Computed values

compound	case	method	remark	E_vert(-2 → -1) − E_V in 4H-SiC [eV]	relaxation energy after the vertical transition from charge -2 to -1 [eV]	mass-weighted structural difference between the equilibrium geometries in charge states -1 and -2 [amu^½ Å]
near-interface C_Si in SiO2/4H-SiC (polar faces)	0.9 Å into the amorphous SiO2 from interface 2, the C face, (000-1), of 4H-SiC against SiO2, at a site bonded to 1 C + 3 O	hybrid DFT (HSE06)	one site in one model; one charge is only metastable; this method missed its lab check; includes rebonding	2.37	1.47	2.1